Simulation summary

| crystal | space group | system | functional | remark | result |
|---|---|---|---|---|---|
| gaseous Ru(allyl)Cl(CO)2⁺ | - | doublet, cation of: (allyl)dicarbonylchlororuthenium | ωB97X-D3(BJ) | - | shortest Ru-C distance (center to ligand) 1.838 Å; longest Ru-C distance (center to ligand) 2.232 Å; Ru-Cl distance 2.211 Å; C-Ru-C angle 91 degrees; smallest C-Ru-Cl angle 95 degrees; largest C-Ru-Cl angle 105 degrees |
| parallel bilayer of CdI2-type CaCl2 on InSe sliding from AbbA BcA to AbbA CaB stacking | - | sites lettered from the bottom, anions in capitals, strained to a common lattice | rev-vdW-DF2 | not checked against measurements; sensitive to the choice of valence shells | interlayer binding energy (in AbbA CaB stacking) 12.08 meV/Å²; sliding barrier (out of AbbA CaB stacking) 18.98 meV per unit cell; sliding barrier per area (out of AbbA CaB stacking) 1.338 meV/Å²; sliding barrier (out of AbbA BcA stacking) 13.01 meV per unit cell; peak interlayer shear stress (out of AbbA CaB stacking) 285 MPa |
| hydroxylated monoclinic ZrO2(-111), with 4.5 bridging OH per nm² | - | reaction O-H* + SiH2(NEt2)2 → O-SiH2(NEt2)* + HNEt2 (first ligand exchange), 1.33 nm² cell | r2SCAN+rVV10 | not checked against measurements | adsorption energy before reaction (negative if bound) -1.87 eV; reaction energy (from the separated reactants to the separated products) -0.56 eV; reaction energy (from the separated reactants to the separated products, at the best site found) -1.41 eV |
| gallium zinc oxide (amorphous, 2 Ga per 1 Zn) | - | O atom (of a hydroxyl; neighbours Ga at 1.86 Å (which has 4 O), Zn at 1.93 Å (4 O); H at 1.001 Å; 1.0 Å from the defect) at interstitial H (charge +1; as a hydroxyl; nearest metals Zn at 2.3 Å, Ga at 2.4 Å, Zn at 2.6 Å, Zn at 2.8 Å and Ga at 3.1 Å) | HSE06 ΔSCF on r2SCAN geometries | a learned potential made the glass; without the cell's charged background, about 0.2 eV higher per unit of positive charge | core-level O 1s binding-energy shift (relative to its element's mean in the defect-free film) 1.03 eV |
| aqueous-phase ligand substitution ([TaO(OH)4(H2O)]⁻ + Cl⁻ + H⁺ ⇄ [TaOCl(OH)3(H2O)]⁻ + H2O) | - | - | ωB97M-V/C-PCM//B3LYP-D4 with no outer waters and a literature proton hydration energy | not checked against measurements, and ωB97M-V/SMD's mean absolute error on binding constants is 8.1 log units | log10 of the equilibrium constant at 25 °C 7.1 |
| bare W(110) | - | reaction thiophene → C4H3S* + H* (by C-H scission), 1.13 nm² cell | r2SCAN+rVV10 | this method missed its lab check on barriers | activation barrier (from the adsorbed state) 0.83 eV; transition-state energy (relative to the separated reactants) -2.24 eV |
| clean TiN(100) | - | reaction SiH4 → SiH3* + H* (dissociative adsorption), 1.16 nm² cell | rev-vdW-DF2//r2SCAN+rVV10 | r2SCAN+rVV10 missed its lab check on barriers; its electronic state is in doubt | activation barrier (from the adsorbed state) 0.74 eV; transition-state energy (relative to the separated reactants) 0.38 eV; reverse barrier 0.39 eV; overall barrier (largest rise from any state to a later one) 0.74 eV |
| low-density a-InGaZnO4 (ρ = 5.53 g/cm³) | - | O atom (bonded to 3 In and 1 Zn; 3.21 Å from the defect) at an O vacancy holding one H (charge -1; as H on metal; the missing O was bonded to 3 In and 1 Ga; nearest metals Zn at 1.4 Å, In at 1.8 Å, In at 2.3 Å, Ga at 3.0 Å and Ga at 3.5 Å) | LAK on r2SCAN geometries | such values missed their lab check; a learned potential made the glass; metals trap two of the electrons, and in HSE06 such forms are almost never as stable as charge +1; includes a lasting rearrangement of the glass | quadrupole coupling C_Q of ¹⁷O -1.64 MHz |
| CO* on Si-terminated tetragonal MoSi2(112) precovered with 15.7 Si*/nm² | - | 1.65 nm² cell | optB88-vdW//rev-vdW-DF2 | the same calculation in rev-vdW-DF2 missed its lab check on clean surfaces; the surface itself rearranges; the layer rearranges into a lower form than its reference; the search may have missed a lower arrangement of the layer; the layer is metastable | adsorption energy (negative if bound) -1.45 eV |
| Si0.5Ge0.5(100)-(2×1) surface, each dimer atom capped by one H | - | etch step H(g) → H (on its neighbour Si), with the surface's Ge-Si parted (the first reaction of H• near the Ge-Si back bond of (*Si)2GeH2; once the site has reacted with 1 H2), at a site where one Si atom starts bonded to Si at 2.36, Ge at 2.38, Ge at 2.39, Ge at 2.40 Å, 1.22 nm² cell | r2SCAN+rVV10 | this method missed its lab check on barriers; another bond may react more easily; no saddle was found; one random arrangement of the alloy; semilocal DFT tends to lower or remove radicals' barriers | activation barrier (from the start of the path) 0.00 eV |
| bare (111)-oriented iridium surface | - | I atom (bonded to Si, and to Ir of the surface; one of 2 alike) of intact adsorbed SiH2I2, coverage 0.98 per nm² | r2SCAN ΔSCF on r2SCAN+rVV10 geometries | its lab check passed, but had no case like this; at best metastable, as a reacted form is lower | core-level I 3d5/2 binding energy (from the Fermi level, calibrated to one measured line) 620.53 eV |
| gaseous Ga(CF3)2 | - | name: bis(trifluoromethyl)gallium | B2GP-PLYP-D3(BJ)//ωB97X-D3(BJ) | not checked against measurements | vertical ionization energy 9.15 eV; adiabatic ionization energy 7.96 eV; vertical electron affinity 2.15 eV; adiabatic electron affinity 2.79 eV; anion vertical detachment energy 3.37 eV |
| wurtzite AlN | - | Ga-H pair (Ga_Al–H_i), charge -1, atom: Al with 1 H at 1.75 Å and 4 N at 1.91 to 1.98 Å, 1.7 Å from the defect | r2SCAN meta-GGA | - | Bader charge of Al (ground state) 2.42 e; change in the Bader charge of Al (from the perfect crystal) 0.01 e |
| indiffusion of atomic hydrogen at the cobalt/silicon-terminated CoSi(100) surface | - | 1.3 H atoms/nm², from its most stable site on the surface to that up to 2.15 Å deep, no tunneling | BEEF-vdW + harmonic transition-state theory on rescaled rev-vdW-DF2 geometries and vibrations | not checked against measurements | log10 of the rate constant in s⁻¹ (200 °C) 1.5; log10 of the rate constant in s⁻¹ (300 °C) 3.6; log10 of the rate constant in s⁻¹ (400 °C) 5.0 |
| Sc1 Si1 | Cmcm, #63 | (1 1 0)-oriented surface, outer planes as cut: Sc/Sc/Si/Si at depths of 0.0/1.0/2.1/2.7 Å, axes: 4.0 × 9.9 × 3.7 Å | RPBE//rev-vdW-DF2 | not checked against measurements | work function 3.4 eV |
| a free-standing (011) film of 8 cation layers cut from polar orthorhombic (Pca21) HfO2 | - | polar axis c, with 1 NH3 taken up on each face per 37 Å² cell | r2SCAN+rVV10 | not checked against measurements; it may have no barrier to the lower form; only metastable | mean bond length of OH bound to 2 cations (at the polarization's negative face) 2.19 Å; mean Bader charge of OH bound to 2 cations (at the polarization's negative face) -0.70 e |